First-principles data

At the rev-vdW-DF2 level, the reaction Ru(C2H5)Cp(CO)2* + O* → Ru(cyclo[CCHCHCHCH])(C2H5)(CO)2* + OH* on Ru(0001) precovered with 5.0 O per nm² (supercell area of 1.59 nm²) (remark: this method missed its lab check on clean surfaces' barriers; the clean surface's cell may differ in width) shows a transition-state energy relative to that on the clean surface, both referenced to the gas phase of 0.89 eV.
According to rev-vdW-DF2, MoOCl₄* dissociation into MoCl₄* and O* on the Si-terminated (112) surface of tetragonal MoSi₂ with 19.4 preadsorbed Mo atoms per nm² (supercell area of 1.24 nm²) (remark: this method missed its lab check on clean surfaces' barriers; the barrier may be far too high, as the path may not begin at the reactant's lowest pose; the surface itself rearranges; the layer rearranges into a lower form than its reference; only an estimate, as no saddle converged; the clean surface's value is doubtful) has a transition-state energy relative to that on the clean surface, both referenced to the gas phase of -4.72 eV.